Calculated properties

vdW-DF3-opt2 run on Sn2Ge9Si5 [Cm], Bi substituting for Ge (site 2 of 9), 1 in 27 finished: near-Fermi-level density of states (DOS, window half-width ≈ 0.4 eV) = 0.171 states/eV per atom